{"formula": "ZrMnCo2Ir2Al2", "sg": "P-4m2", "xc": "r2SCAN with spin–orbit coupling", "orbital magnetic moment of manganese with spins along c [Bohr magnetons]": 0.048, "orbital magnetic moment of cobalt with spins along c [Bohr magnetons]": 0.017, "orbital magnetic moment of iridium with spins along c [Bohr magnetons]": -0.018, "zirconium orbital moment m_orb for S ∥ a [Bohr magnetons]": -0.008, "manganese orbital moment m_orb for S ∥ a [Bohr magnetons]": 0.050}
{"formula": "CaHfZrIr2", "sg": "I-4m2", "case": "193Ir Mössbauer spectrum", "xc": "DFT-r2SCAN", "iridium quadrupole splitting Δ [mm/s]": -4.04, "Vzz at the Ir nucleus [×10²¹ V/m²]": -26.2, "(Vxx − Vyy)/Vzz at the Ir site": 0.11}
{"formula": "Bi2Ge3Se6", "sg": "R3m", "case": "conduction-band electrons", "xc": "r2SCAN with spin–orbit coupling", "remark": "The undoped crystal's own electrons and holes change the coefficient by 10 μV/K or more up to 10²¹ per cm³ at 300 K, up to 10²¹ at 600 K and up to 10²¹ at 900 K, and the second set's often at heavier doping and lower temperature too. Those values hang on the overlap, and on giving electrons and holes the same relaxation time. r2SCAN can close a real gap. HSE06 gives these bands no gap", "300 K Seebeck coefficient when doped to 1e+21 carriers per cubic centimeter [uV/K]": -1}
{"formula": "LaAsTe(001) (Pnma) with a MoSi2(101) (I4/mmm) overlayer", "xc": "r2SCAN+rVV10 with HSE06 band edges", "remark": "this method failed a lab check: a barrier's change between two metals on one substrate", "p-type barrier height [eV]": 0.37}